{"compound": "Cs2NbBr5Cl", "space_group": "I4mm", "method": "r²SCAN+rVV10", "formation energy [eV/atom]": -1.67}